DFT results

With r2SCAN, we obtain for the (100) surface of ThGaSi [I-4m2] (6.2 Å film) a nearest-neighbor distance averaged over all atoms of 2.649 angstrom, a slab thickness d between the centres of the outermost atoms of 4.651 angstrom and a minimum nearest-neighbour distance of 2.362 angstrom.
Calculations on the (001) surface of C49 HfSi2 [Cmcm] (7.3 Å film) with PBEsol yield a nearest-neighbor distance averaged over all atoms of 2.514 angstrom, a slab thickness d between the centres of the outermost atoms of 5.704 angstrom and a minimum nearest-neighbour distance of 2.390 angstrom.
With PBEsol, we obtain for the (010) face of PtPdGeSi [P2₁/m] (7.2 Å thin film) a nearest-neighbor distance averaged over all atoms of 2.407 angstrom, a slab thickness d between the centres of the outermost atoms of 5.682 angstrom and a minimum nearest-neighbour distance of 2.364 angstrom.
With PBEsol, we obtain for the (010) face of Ag₃CuSn₂ [Immm] (8.4 Å thin film) a nearest-neighbor distance averaged over all atoms of 2.728 angstrom, a slab thickness d between the centres of the outermost atoms of 6.716 angstrom and a minimum nearest-neighbour distance of 2.623 angstrom.
Calculations on the (001) face of Zr₂TiN₃ [I4/mmm] (6.8 Å thin film) with PBE yield a nearest-neighbor distance averaged over all atoms of 2.174 angstrom, a slab thickness d between the centres of the outermost atoms of 4.574 angstrom and a minimum nearest-neighbour distance of 2.094 angstrom.
With PBEsol, we obtain for the (10-10) surface of Ti2CN [R-3m] (4.3 Å film) a nearest-neighbor distance averaged over all atoms of 1.963 angstrom, a slab thickness d between the centres of the outermost atoms of 3.905 angstrom and a minimum nearest-neighbour distance of 1.848 angstrom.
Calculations on the (100) face of B19 MoIr (13.4 Å thin film) with PBE yield a nearest-neighbor distance averaged over all atoms of 2.654 angstrom, a slab thickness d between the centres of the outermost atoms of 11.03 angstrom and a minimum nearest-neighbour distance of 2.632 angstrom.
With PBE+D3(BJ), we obtain for a freestanding sheet of 4H(b)-TaSe₂ (2 layers thick) a nearest-neighbor distance averaged over all atoms of 2.596 angstrom, a vertical distance between the top and bottom atoms of 9.490 angstrom and a mean layer spacing of 6.138 angstrom.
With PBEsol, we obtain for the (112̄0) face of BaPbS₂ [R3̄m] (8.7 Å thin film) a nearest-neighbor distance averaged over all atoms of 2.786 angstrom, a slab thickness d between the centres of the outermost atoms of 6.858 angstrom and a minimum nearest-neighbour distance of 2.706 angstrom.
Calculations on a (110)-oriented film of ZnO (thickness ≈ 9 Å, Mg substituted for the outermost Zn) with PBEsol yield a nearest-neighbor distance averaged over all atoms of 2.031 angstrom, a vertical distance between the top and bottom atoms of 7.492 angstrom and a separation between a replacement atom and the closest atom in the rest of the thin film of 1.976 angstrom.
With PBEsol, we obtain for the (112̄0) face of wurtzite InN (5.3 Å thin film) a nearest-neighbor distance averaged over all atoms of 2.089 angstrom, a slab thickness d between the centres of the outermost atoms of 3.633 angstrom and a minimum nearest-neighbour distance of 2.062 angstrom.
With PBE, we obtain for the (112̄0) face of Sn₂CGe [P3m1] (5.9 Å thin film) a nearest-neighbor distance averaged over all atoms of 2.200 angstrom, a slab thickness d between the centres of the outermost atoms of 5.079 angstrom and a minimum nearest-neighbour distance of 1.465 angstrom.
With rev-vdW-DF2, we obtain for a freestanding sheet of PdBr₂ [R3̄m] (2 layers thick) a nearest-neighbor distance averaged over all atoms of 2.640 angstrom, a vertical distance between the top and bottom atoms of 8.604 angstrom and a mean layer spacing of 5.660 angstrom.
With PBE, we obtain for a (10-10) film of Ti2O (about 10 Å thick, with Ag for the outermost Ti) a nearest-neighbor distance averaged over all atoms of 2.104 angstrom, a vertical distance between the top and bottom atoms of 9.851 angstrom and a separation between a replacement atom and the closest atom in the rest of the thin film of 2.646 angstrom.
With PBE, we obtain for the (010) face of ordered Hf₀.₅Ti₀.₅O₂ [P2₁/m] (5.5 Å thin film) a nearest-neighbor distance averaged over all atoms of 1.869 angstrom, a slab thickness d between the centres of the outermost atoms of 4.814 angstrom and a minimum nearest-neighbour distance of 1.791 angstrom.
Calculations on the (101̄1) face of ilmenite-type LiNbO₃ (4.3 Å thin film) with PBE yield a nearest-neighbor distance averaged over all atoms of 1.865 angstrom, a slab thickness d between the centres of the outermost atoms of 3.578 angstrom and a minimum nearest-neighbour distance of 1.778 angstrom.
With PBE, we obtain for the (001) face of rutile VO₂ (5.7 Å thin film) a nearest-neighbor distance averaged over all atoms of 1.777 angstrom, a slab thickness d between the centres of the outermost atoms of 4.494 angstrom and a minimum nearest-neighbour distance of 1.744 angstrom.
Calculations on the (010) face of Mo₃Al [Immm] (8.8 Å thin film) with PBEsol yield a nearest-neighbor distance averaged over all atoms of 2.619 angstrom, a slab thickness d between the centres of the outermost atoms of 6.615 angstrom and a minimum nearest-neighbour distance of 2.575 angstrom.
Calculations on the (100) face of LaPdRuSn₂ [I4̄m2] (8.9 Å thin film) with PBE yield a nearest-neighbor distance averaged over all atoms of 2.676 angstrom, a slab thickness d between the centres of the outermost atoms of 7.187 angstrom and a minimum nearest-neighbour distance of 2.551 angstrom.
With PBEsol, we obtain for a (110)-oriented film of VPtSi (ca. 8 Å thick, in the ordered crystal's own setting, outermost Si sites occupied by Pb) a nearest-neighbor distance averaged over all atoms of 2.473 angstrom, a vertical distance between the top and bottom atoms of 7.379 angstrom and a separation between a replacement atom and the closest atom in the rest of the thin film of 2.787 angstrom.
With PBEsol, we obtain for the (110) face of zircon (ZrSiO₄) (9.4 Å thin film) a nearest-neighbor distance averaged over all atoms of 1.721 angstrom, a slab thickness d between the centres of the outermost atoms of 8.893 angstrom and a minimum nearest-neighbour distance of 1.626 angstrom.
With rev-vdW-DF2, we obtain for a freestanding sheet of HfVTe₄ [P2/m] (2 layers thick) a nearest-neighbor distance averaged over all atoms of 2.769 angstrom, a vertical distance between the top and bottom atoms of 10.22 angstrom and a mean layer spacing of 6.626 angstrom.
Calculations on the (010) face of InSn [C2/m] (6.6 Å thin film) with PBEsol yield a nearest-neighbor distance averaged over all atoms of 3.091 angstrom, a slab thickness d between the centres of the outermost atoms of 4.531 angstrom and a minimum nearest-neighbour distance of 3.042 angstrom.
With PBEsol, we obtain for the (100) surface of Zn6SeTe5 [C2] (19.1 Å film) a nearest-neighbor distance averaged over all atoms of 2.541 angstrom, a slab thickness d between the centres of the outermost atoms of 17.40 angstrom and a minimum nearest-neighbour distance of 2.396 angstrom.
With PBE, we obtain for the (001) face of Hf₂Cd [I4/mmm] (13.7 Å thin film) a nearest-neighbor distance averaged over all atoms of 3.075 angstrom, a slab thickness d between the centres of the outermost atoms of 11.15 angstrom and a minimum nearest-neighbour distance of 3.050 angstrom.
Calculations on the (112̄0) face of CdMnTe₂ [R3m] (9.2 Å thin film) with PBE (remark: not the ground state) yield a nearest-neighbor distance averaged over all atoms of 2.731 angstrom, a slab thickness d between the centres of the outermost atoms of 7.501 angstrom and a minimum nearest-neighbour distance of 2.682 angstrom.
Calculations on the (0001) surface of SnO2 [P3221] (14.6 Å film) with r2SCAN yield a nearest-neighbor distance averaged over all atoms of 1.939 angstrom, a slab thickness d between the centres of the outermost atoms of 12.21 angstrom and a minimum nearest-neighbour distance of 1.915 angstrom.
With PBE, we obtain for the (112̄0) face of Be₂YN₂Br [P6̄m2] (7.8 Å thin film) (remark: doubtful: the cells may differ in a second way, such as a distortion that only some of them made, so their differences needn't come from the stated change) a nearest-neighbor distance averaged over all atoms of 1.932 angstrom, a slab thickness d between the centres of the outermost atoms of 7.799 angstrom and a minimum nearest-neighbour distance of 1.702 angstrom.
Calculations on a sheet of Hg2SiO4 [Fddd] (1 layer) with PBE+D3(BJ) yield a nearest-neighbor distance averaged over all atoms of 1.736 angstrom, a vertical distance between the top and bottom atoms of 2.081 angstrom, a cell parameter a of 6.549 angstrom and a lattice parameter b of 10.81 angstrom.
With PBEsol, we obtain for the (112̄0) face of V₂CP MAX phase [P6₃/mmc] (6.1 Å thin film) a nearest-neighbor distance averaged over all atoms of 2.065 angstrom, a slab thickness d between the centres of the outermost atoms of 5.037 angstrom and a minimum nearest-neighbour distance of 1.954 angstrom.
Calculations on the (11-20) surface of Al4P2AsSb [R3m] (10.1 Å film) with PBE yield a nearest-neighbor distance averaged over all atoms of 2.425 angstrom, a slab thickness d between the centres of the outermost atoms of 9.396 angstrom and a minimum nearest-neighbour distance of 2.323 angstrom.
With PBE+D3(BJ), we obtain for a freestanding sheet of CdSnS₂ [R3m] (1 layer thick) a nearest-neighbor distance averaged over all atoms of 2.551 angstrom, a vertical distance between the top and bottom atoms of 4.875 angstrom and a cell parameter a of 4.083 angstrom.